Calculated properties

With DFT-r2SCAN, we obtain for P-phase NaNbO3 in Pbcm an average QTAIM charge of Na of 0.89 e, an average QTAIM charge of Nb of 2.88 e and an average QTAIM charge of O of -1.26 e.
With DFT-r2SCAN, we obtain for Ca2Ag4InSn3 in P-4m2, no. 115 an average QTAIM charge of Ca of 1.44 e, an average QTAIM charge of Ag of -0.56 e, an average QTAIM charge of In of 0.15 e and an average QTAIM charge of Sn of -0.26 e.
With r²SCAN+rVV10, we obtain for KAuPaTe3 in Cmcm, no. 63 an average QTAIM charge of K of 0.81 e, an average QTAIM charge of Au of -0.43 e, an average QTAIM charge of Pa of 1.91 e and an average QTAIM charge of Te of -0.76 e.
With DFT-r2SCAN, we obtain for Hf3Rh2IrGa3 in P-62m an average QTAIM charge of Hf of 1.68 e, an average QTAIM charge of Rh of -1.67 e, an average QTAIM charge of Ir of -1.58 e and an average QTAIM charge of Ga of -0.04 e.
Calculations on SrAg2InAl in Imm2, no. 44 with DFT-r2SCAN yield an average QTAIM charge of Sr of 1.41 e, an average QTAIM charge of Ag of -0.85 e, an average QTAIM charge of In of -0.44 e and an average QTAIM charge of Al of 0.73 e.
Calculations on Li2TcBr6 in R-3 with r²SCAN+rVV10 yield an average QTAIM charge of Li of 0.90 e, an average QTAIM charge of Tc of 1.43 e and an average QTAIM charge of Br of -0.54 e.
With DFT-r2SCAN, we obtain for Mn6CN in R-3, no. 148 an average QTAIM charge of Mn of 0.55 e, an average QTAIM charge of C of -1.65 e and an average QTAIM charge of N of -1.63 e.
With DFT-r2SCAN, we obtain for TaPd6Ag3 in P2_1/m, no. 11 an average QTAIM charge of Ta of 1.64 e, an average QTAIM charge of Pd of -0.32 e and an average QTAIM charge of Ag of 0.09 e.
Calculations on MnFe3Co4 in P4/mmm, no. 123 with DFT-r2SCAN yield an average QTAIM charge of Mn of 0.46 e, an average QTAIM charge of Fe of 0.26 e and an average QTAIM charge of Co of -0.31 e.
With r²SCAN+rVV10, we obtain for Tl2CuRhBr6 in Fm-3m an average QTAIM charge of Tl of 0.74 e, an average QTAIM charge of Cu of 0.73 e, an average QTAIM charge of Rh of 0.69 e and an average QTAIM charge of Br of -0.48 e.
With r²SCAN+rVV10, we obtain for RbRhUSe3 in Cmcm, no. 63 an average QTAIM charge of Rb of 0.80 e, an average QTAIM charge of Rh of -0.14 e, an average QTAIM charge of U of 1.84 e and an average QTAIM charge of Se of -0.83 e.
Calculations on Ba2NpSe2S2 in I4/mmm with r²SCAN+rVV10 yield an average QTAIM charge of Ba of 1.52 e, an average QTAIM charge of Np of 1.93 e, an average QTAIM charge of Se of -1.27 e and an average QTAIM charge of S of -1.22 e.
Calculations on K3LiCe3S8 in R-3m, no. 166 with r²SCAN+rVV10 yield an average QTAIM charge of K of 0.82 e, an average QTAIM charge of Li of 0.91 e, an average QTAIM charge of Ce of 1.96 e and an average QTAIM charge of S of -1.16 e.
Calculations on Ca3Ag3Sb2As in P-62m, no. 189 with DFT-r2SCAN yield an average QTAIM charge of Ca of 1.41 e, an average QTAIM charge of Ag of -0.18 e, an average QTAIM charge of Sb of -1.30 e and an average QTAIM charge of As of -1.08 e.
Calculations on Ca3RhN3 in P63/m with DFT-r2SCAN yield an average QTAIM charge of Ca of 1.44 e, an average QTAIM charge of Rh of 0.29 e and an average QTAIM charge of N of -1.54 e.
With r²SCAN+rVV10, we obtain for LiCeEuSe3 in Cmcm, no. 63 an average QTAIM charge of Li of 0.86 e, an average QTAIM charge of Ce of 1.76 e, an average QTAIM charge of Eu of 1.50 e and an average QTAIM charge of Se of -1.38 e.